SevenNet-0 (machine-learned potential) gives ordered Cd0.875Mg0.125S0.75Se0.25 (P3m1, #156) a lowest optical-branch frequency at the BZ center (negative for an imaginary mode) of 18.71 cm⁻¹.
MACE-MPA-0 (machine-learned potential) gives CeK3As2S8 (P2_1/c, #14) a lowest optical-branch frequency at the BZ center (negative for an imaginary mode) of 14.27 cm⁻¹.
MACE-MPA-0 (machine-learned potential) predicts that In6GaP2Sb5 (R3m) has a lowest optical-branch frequency at the BZ center (negative for an imaginary mode) of 20.15 cm⁻¹.
GGA-PBEsol gives hcp Mg (ε_biax = +3% in the (0001) plane, all other strains zero) a lowest optical-branch frequency at the BZ center (negative for an imaginary mode) of 124.5 cm⁻¹.